Computed values

When Hf at the Ti position in pseudobrookite-type aluminium titanate (1 of 6 replaced) is calculated with PBEsol+DMFT, the largest lasting moment of a d shell in the paramagnet is 0.011 μB and the largest instantaneous moment of a d shell is 1.176 μB. We ran PBEsol+DMFT on CuIn4MnSe8 (R3m) and found that its largest lasting moment of a d shell in the paramagnet is 4.001 μB and its largest instantaneous moment of a d shell is 4.112 μB. When a (001) slab of Ti3Zn2O (slab thickness of about 8 Å, surface indexed in the ordered cell) is calculated with PBEsol+DMFT, the largest lasting moment of a d shell in the paramagnet is 0.533 μB, the largest instantaneous moment of a d shell is 1.758 μB and the mass enhancement of the quasiparticles is 1.409. We ran PBEsol+DMFT on a neutral Ba-site vacancy in Ba2TiRuO6 (I4/mmm) (30-atom host supercell) and found that its largest lasting moment of a d shell in the paramagnet is 2.332 μB and its largest instantaneous moment of a d shell is 2.657 μB.